DFT results

RbTaB₂O₆ (#31) by r2SCAN => calculated min. direct gap 4.37 eV